Simulation summary

We ran r²SCAN+rVV10 on the reaction Ta(NMe2)5 → Ta(NMe2)4* + NMe2* (dissociative adsorption) on bare (1̄11) surface of monoclinic HfO₂ (1.31 nm² surface cell) and found that its Bader charge of the reacting Hf atom at the transition state is 2.71 e, its Bader charge of the reacting O atom at the transition state is -1.34 e, its Bader charge of the reacting Ta atom at the transition state is 2.76 e and its Bader charge of the reacting N atom at the transition state is -1.22 e.